DFT results

Within HSE06 on r2SCAN geometries, a Zn atom (neighbours O at 1.87, 1.94, 2.00 and 2.10 Å; nearest metal Zn at 2.83 Å; 3.14 Å from the defect) at interstitial H (charge 0; as H on metal; nearest metals Zn at 1.7 Å, Zn at 2.0 Å, Zn at 2.0 Å, Zn at 2.7 Å and Zn at 3.1 Å) in amorphous In-Zn-O with In:Zn = 1:3 (remark: a learned potential made the glass; the structure isn't a minimum in HSE06; this form is never the stable one in HSE06) is found to have a net s spin on the atom (in its PAW sphere) of -0.001 electrons, a net p spin on the atom (in its PAW sphere) of -0.002 electrons and a net d spin on the atom (in its PAW sphere) of 0.002 electrons. An H atom (neighbours Zn at 1.59 Å (which has 3 O), Zn at 1.72 Å (3 O); nearest O at 2.45 and 2.66 Å) at interstitial H (charge 0; as H on metal; nearest metals Zn at 1.6 Å, Zn at 1.7 Å, Zn at 2.6 Å, Zn at 2.7 Å and Ga at 3.3 Å) in amorphous Ga-Zn-O with Ga:Zn = 1:5 was studied in HSE06 on r2SCAN geometries (remark: a learned potential made the glass; the structure isn't a minimum in HSE06; this form is never the stable one in HSE06), where its net s spin on the atom (in its PAW sphere) equals 0.132 electrons. An In atom (neighbours O at 2.07, 2.11, 2.21, 2.23 and 2.28 Å; nearest metal Ga at 2.98 Å; 3.61 Å from the defect) at an O vacancy holding one H (charge 0; as H on metal; the missing O was bonded to 1 In and 2 Ga; nearest metals Ga at 1.9 Å, In at 2.6 Å, Ga at 2.7 Å, In at 3.0 Å and In at 3.6 Å) in In-Ga-Zn oxide (amorphous, 1:2:1 metal atomic ratio) was studied in r²SCAN (remark: a learned potential made the glass; this form is never the stable one in HSE06), where its net s spin on the atom (in its PAW sphere) equals 0.001 electrons, its net p spin on the atom (in its PAW sphere) equals 0.000 electrons and its net d spin on the atom (in its PAW sphere) equals 0.001 electrons. Within HSE06 on r2SCAN geometries, an In atom (neighbours O at 2.10, 2.10, 2.10, 2.13 and 2.24 Å; nearest metal Zn at 3.10 Å; 4.71 Å from the defect) at an O vacancy (charge +1; the missing O was bonded to 2 In and 1 Ga; nearest metals Ga at 1.7 Å, In at 2.1 Å, In at 2.4 Å, Ga at 3.4 Å and Zn at 3.5 Å) in In-Ga-Zn oxide (amorphous, 3:1:2 metal atomic ratio) (remark: a learned potential made the glass; this form is never the stable one in HSE06) is found to have a net s spin on the atom (in its PAW sphere) of 0.004 electrons, a net p spin on the atom (in its PAW sphere) of 0.004 electrons and a net d spin on the atom (in its PAW sphere) of 0.001 electrons. An In atom (neighbours O at 2.12, 2.14, 2.15 and 2.37 Å; nearest metal Zn at 3.15 Å; 3.22 Å from the defect) with the most spin in its sphere at an O vacancy holding one H (charge 0; as H on metal; the missing O was bonded to 1 In, 1 Ga and 1 Zn; nearest metals Zn at 1.8 Å, In at 2.4 Å, Ga at 2.8 Å, In at 3.2 Å and Zn at 3.4 Å) in low-density amorphous structure of InGaZnO4 at 5.53 grams per cubic centimetre was studied in LAK on r2SCAN geometries (remark: a learned potential made the glass; it may ionize in a larger cell; this form is never the stable one in HSE06), where its net s spin on the atom (in its PAW sphere) equals 0.185 electrons, its net p spin on the atom (in its PAW sphere) equals 0.077 electrons and its net d spin on the atom (in its PAW sphere) equals -0.002 electrons. Within HSE06 on r2SCAN geometries, an In atom (neighbours O at 2.13, 2.15, 2.15, 2.20, 2.22 and 2.42 Å; nearest metal Zn at 3.02 Å; 4.27 Å from the defect) at an O vacancy (charge +1; the missing O was bonded to 1 In, 1 Ga and 2 Zn; nearest metals Zn at 1.8 Å, Zn at 1.8 Å, In at 2.6 Å, Ga at 2.9 Å and Zn at 3.5 Å) in In-Ga-Zn oxide (amorphous, 5:1:6 metal atomic ratio) (remark: a learned potential made the glass; it may ionize in a larger cell; this form is never the stable one in HSE06) is found to have a net s spin on the atom (in its PAW sphere) of 0.002 electrons, a net p spin on the atom (in its PAW sphere) of 0.000 electrons and a net d spin on the atom (in its PAW sphere) of 0.000 electrons. An In atom (neighbours O at 2.11, 2.14, 2.16, 2.21, 2.27 and 2.29 Å; nearest metal Zn at 2.85 Å; 3.87 Å from the defect) at interstitial H (charge 0; as H on metal; nearest metals Zn at 1.7 Å, Zn at 2.3 Å, In at 2.7 Å, Ga at 2.7 Å and Zn at 3.0 Å) in In-Ga-Zn oxide (amorphous, 1:1:2 metal atomic ratio) was studied in r²SCAN (remark: a learned potential made the glass; this form is never the stable one in HSE06), where its net s spin on the atom (in its PAW sphere) equals -0.001 electrons, its net p spin on the atom (in its PAW sphere) equals -0.001 electrons and its net d spin on the atom (in its PAW sphere) equals 0.001 electrons. Within r²SCAN, an In atom (neighbours O at 2.07, 2.13, 2.14, 2.16 and 2.18 Å; nearest metal Ga at 3.06 Å; 4.21 Å from the defect) at an O vacancy (charge +1; the missing O was bonded to 1 Ga and 3 Zn; nearest metals Zn at 1.8 Å, Zn at 2.1 Å, Zn at 2.3 Å, Ga at 2.7 Å and Zn at 2.9 Å) in In-Ga-Zn oxide (amorphous, 1:3:6 metal atomic ratio) (remark: a learned potential made the glass; this form is never the stable one in HSE06) is found to have a net s spin on the atom (in its PAW sphere) of 0.001 electrons, a net p spin on the atom (in its PAW sphere) of 0.000 electrons and a net d spin on the atom (in its PAW sphere) of 0.001 electrons. Within LAK on r2SCAN geometries, a Ga atom (neighbours O at 1.87, 1.91, 1.93, 2.06 and 2.11 Å; nearest metal Zn at 2.91 Å; 2.4 Å from the defect) at an O vacancy holding one H (charge 0; as H on metal; the missing O was bonded to 2 Ga and 2 Zn; nearest metals Zn at 1.9 Å, Zn at 2.0 Å, Ga at 2.4 Å, Ga at 2.4 Å and Zn at 3.1 Å) in amorphous Ga-Zn-O with Ga:Zn = 1:1 (remark: a learned potential made the glass; this form is never the stable one in HSE06) is found to have a net s spin on the atom (in its PAW sphere) of 0.003 electrons, a net p spin on the atom (in its PAW sphere) of 0.005 electrons and a net d spin on the atom (in its PAW sphere) of 0.003 electrons. An H atom (neighbours Ga at 1.71 Å (which has 4 O), Ga at 1.92 Å (3 O), Ga at 2.02 Å (5 O); nearest O at 2.31 and 2.40 Å) at an O vacancy holding one H (charge 0; as H on metal; the missing O was bonded to 4 Ga; nearest metals Ga at 1.6 Å, Ga at 2.0 Å, Ga at 2.2 Å, Ga at 2.2 Å and Ga at 3.3 Å) in amorphous Ga2O3 was studied in HSE06 on r2SCAN geometries (remark: a learned potential made the glass; it may ionize in a larger cell; this form is never the stable one in HSE06), where its net s spin on the atom (in its PAW sphere) equals 0.020 electrons. Within HSE06 on r2SCAN geometries, an O atom (neighbours Zn at 1.98 Å (which has 3 O), In at 2.09 Å (5 O), In at 2.16 Å (6 O), In at 2.23 Å (4 O); 2.53 Å from the defect) at an O vacancy holding one H (charge 0; as H on metal; the missing O was bonded to 2 In and 2 Zn; nearest metals Zn at 1.9 Å, In at 2.0 Å, Zn at 2.0 Å, In at 2.5 Å and In at 3.5 Å) in In-Ga-Zn oxide (amorphous, 2:1:3 metal atomic ratio) (remark: a learned potential made the glass; it may ionize in a larger cell; this form is never the stable one in HSE06) is found to have a net s spin on the atom (in its PAW sphere) of 0.006 electrons and a net p spin on the atom (in its PAW sphere) of 0.044 electrons. Within r²SCAN, an O atom (neighbours Ga at 1.90 Å (which has 4 O), Ga at 1.91 Å (4 O), In at 2.25 Å (4 O), Zn at 2.48 Å (5 O); 3.08 Å from the defect) at an O vacancy (charge +1; the missing O was bonded to 1 In and 1 Ga; nearest metals Ga at 1.9 Å, In at 1.9 Å, Ga at 2.7 Å, Zn at 3.0 Å and Ga at 3.6 Å) in amorphous In-Ga-Zn oxide (In:Ga:Zn = 1:4:1) (remark: a learned potential made the glass; this form is never the stable one in HSE06) is found to have a net s spin on the atom (in its PAW sphere) of 0.007 electrons and a net p spin on the atom (in its PAW sphere) of 0.068 electrons. Within r²SCAN, an O atom (neighbours Ga at 1.88 Å (which has 5 O), Zn at 1.98 Å (4 O), In at 2.22 Å (4 O), In at 2.49 Å (6 O); 3.49 Å from the defect) at an O vacancy (charge +1; the missing O was bonded to 4 In; nearest metals In at 2.2 Å, In at 2.2 Å, In at 2.3 Å, In at 2.3 Å and Ga at 3.8 Å) in In-Ga-Zn oxide (amorphous, 3:1:1 metal atomic ratio) (remark: a learned potential made the glass; it may ionize in a larger cell; this form is never the stable one in HSE06) is found to have a net s spin on the atom (in its PAW sphere) of 0.004 electrons and a net p spin on the atom (in its PAW sphere) of 0.039 electrons. An In atom (neighbours O at 2.09, 2.14, 2.14, 2.18, 2.19 and 2.47 Å; nearest metal In at 3.24 Å; 4.74 Å from the defect) at an O vacancy holding one H (charge 0; as H on metal; the missing O was bonded to 2 In and 1 Ga; nearest metals In at 2.0 Å, In at 2.1 Å, In at 3.4 Å, In at 3.5 Å and In at 3.7 Å) in amorphous In-Ga-O with In:Ga = 3:1 was studied in r²SCAN (remark: a learned potential made the glass; this form is never the stable one in HSE06), where its net s spin on the atom (in its PAW sphere) equals 0.002 electrons, its net p spin on the atom (in its PAW sphere) equals 0.001 electrons and its net d spin on the atom (in its PAW sphere) equals 0.002 electrons. A Ga atom (neighbours O at 1.91, 1.95, 2.03 and 2.16 Å; nearest metal Ga at 2.86 Å; 2.02 Å from the defect) with the most spin in its sphere at an O vacancy (charge +1; the missing O was bonded to 2 Ga and 2 Zn; nearest metals Ga at 2.0 Å, Ga at 2.1 Å, Zn at 2.5 Å, Zn at 2.7 Å and Ga at 3.1 Å) in amorphous Ga-Zn-O with Ga:Zn = 5:1 was studied in LAK on r2SCAN geometries (remark: a learned potential made the glass; this form is never the stable one in HSE06), where its net s spin on the atom (in its PAW sphere) equals 0.204 electrons, its net p spin on the atom (in its PAW sphere) equals 0.080 electrons and its net d spin on the atom (in its PAW sphere) equals -0.006 electrons. An In atom (neighbours O at 2.09, 2.10, 2.15, 2.23 and 2.47 Å; nearest metal Ga at 3.27 Å; 4.6 Å from the defect) at an O vacancy (charge +1; the missing O was bonded to 4 Ga; nearest metals Ga at 1.9 Å, Ga at 2.1 Å, Ga at 2.4 Å, Ga at 2.4 Å and Ga at 3.2 Å) in amorphous In-Ga oxide (In:Ga = 1:5) was studied in LAK on r2SCAN geometries (remark: a learned potential made the glass; this form is never the stable one in HSE06), where its net s spin on the atom (in its PAW sphere) equals 0.003 electrons, its net p spin on the atom (in its PAW sphere) equals 0.002 electrons and its net d spin on the atom (in its PAW sphere) equals 0.000 electrons.